Relaxed structures from a DFT study of one Cd atom on free-standing monolayer 1T-ZrS2 with one S vacancy in the upper face

They can include metastable forms and reference structures, such as a clean host or a free molecule. Learned potentials proposed many of the starting structures, and made any amorphous part.

A slab (CdS31Zr16), relaxed in r2SCAN+rVV10:
48
Lattice="14.7135 0 0 -7.3568 12.7423 0 0 0 17" pbc="T T F"
S -0.002 2.106 6.832
S 3.84 2.221 6.822
S 10.867 2.221 6.822
S 7.354 8.306 6.823
S -5.538 11.692 6.837
S 5.532 11.691 6.831
S -1.886 5.313 6.941
S 1.879 5.309 6.929
S -3.704 8.466 6.93
S -0.008 8.499 6.916
S 3.699 8.46 6.93
S -1.827 11.717 6.929
S 1.813 11.719 6.94
S 7.353 2.154 7.014
S 5.533 5.3 7.031
S 9.168 5.298 7.014
Zr 2.042 1.176 8.027
Zr 12.668 1.181 8.029
Zr 7.359 10.386 8.027
Zr 0 4.273 8.299
Zr -3.661 10.608 8.307
Zr 3.655 10.605 8.298
Zr -1.829 7.442 8.366
Zr 1.821 7.443 8.37
Zr -0.003 10.606 8.366
Zr 5.568 1.056 8.453
Zr 9.136 1.056 8.454
Zr 3.692 4.298 8.461
Zr 7.352 4.25 8.549
Zr 11.01 4.302 8.455
Zr 5.48 7.396 8.462
Zr 9.226 7.392 8.454
S 3.546 0.03 9.732
S 11.168 0.027 9.726
S 1.795 3.058 9.72
S 12.917 3.057 9.727
S 5.606 9.659 9.72
S 9.103 9.657 9.733
S -0.001 6.329 9.809
S -1.872 9.576 9.799
S 1.876 9.579 9.809
S 5.487 3.169 9.924
S 9.229 3.166 9.907
S -3.648 6.382 9.901
S 3.66 6.382 9.907
S 7.356 6.406 9.923
S 0.006 12.711 9.901
Cd 0.003 0.002 10.178

A slab (CdS31Zr16), relaxed in r2SCAN+rVV10:
48
Lattice="14.7135 0 0 -7.3568 12.7423 0 0 0 17" pbc="T T F"
Cd 0 -0.001 5.574
S 3.831 2.214 8.293
S 10.879 2.214 8.294
S 7.355 8.317 8.293
S -0.002 8.496 8.431
S -0.002 2.048 8.462
S 7.355 2.151 8.49
S -1.856 5.315 8.458
S 1.852 5.315 8.458
S 5.539 5.297 8.49
S 9.171 5.297 8.49
S -3.684 8.481 8.457
S 3.68 8.481 8.458
S -5.586 11.72 8.461
S -1.83 11.692 8.458
S 1.826 11.692 8.458
S 5.582 11.72 8.462
Zr 2.112 1.222 9.604
Zr 12.597 1.222 9.607
Zr 7.355 10.302 9.604
Zr 5.591 1.057 9.944
Zr 9.118 1.057 9.944
Zr -0.002 4.25 9.871
Zr 3.709 4.318 9.944
Zr 11 4.317 9.944
Zr -1.836 7.438 9.88
Zr 1.832 7.437 9.88
Zr 5.472 7.371 9.944
Zr 9.237 7.371 9.944
Zr -3.68 10.619 9.871
Zr -0.002 10.613 9.88
Zr 3.675 10.619 9.871
Zr 7.354 4.249 9.991
S 3.596 0.043 11.255
S 11.112 0.042 11.256
S 1.833 3.096 11.254
S 12.876 3.098 11.256
S -0.002 6.348 11.326
S -1.863 9.57 11.326
S 1.858 9.57 11.326
S 5.591 9.607 11.254
S 9.118 9.606 11.255
S 5.505 3.181 11.388
S 9.204 3.181 11.387
S -3.666 6.381 11.426
S 3.661 6.381 11.427
S 7.354 6.384 11.388
S -0.002 12.726 11.426
